- fifth transition state in the aqueous cleavage of the Si-N bond of SiF3-N(SiH3)2 (a cluster model of silicon nitride) by water (helped by H2SO4), 3 further explicit waters, etchant at 1 mol/L, its parts already together, associative path; at this point: Si-N breaks: ωB97M-V/SMD//B3LYP-D4 Si-N Wiberg bond order (bond to the leaving group) 0.16, central Si atomic charge (IAO) 2.07 e, IAO partial charge of the leaving nitrogen atom -1.15 e
- third intermediate in the aqueous cleavage of the Si-N bond of Si(NH2)2F-NHSiH3 (a cluster model of silicon nitride) by HF with H3O⁺, 3 further explicit waters, etchant at 1 mol/L, its parts already together, associative path; at this point: adduct: ωB97M-V/SMD//B3LYP-D4 Si-N Wiberg bond order (bond to the leaving group) 0.62, central Si atomic charge (IAO) 1.84 e, IAO partial charge of the leaving nitrogen atom -1.17 e, Wiberg bond order (WBO) of the new silicon–oxygen bond 0.54
- transition state 2 of the aqueous Si(OH)3-NH2 + H3PO4 reaction (Si-N cleavage, silicon nitride cluster model), 4 further explicit waters, etchant at 1 mol/L, associative path; at this point: Si-N breaks: ωB97M-V/SMD//B3LYP-D4 Si-N Wiberg bond order (bond to the leaving group) 0.15, central Si atomic charge (IAO) 1.92 e, IAO partial charge of the leaving nitrogen atom -0.84 e
- first intermediate in the aqueous cleavage of the Si-N bond of SiF3-NHSiH3 (a cluster model of silicon nitride) by F⁻ with NH4⁺, 3 further explicit waters, etchant at 1 mol/L, its parts already together, associative path; at this point: adduct: ωB97M-V/SMD//B3LYP-D4 Si-N Wiberg bond order (bond to the leaving group) 0.76, central Si atomic charge (IAO) 2.00 e, IAO partial charge of the leaving nitrogen atom -1.19 e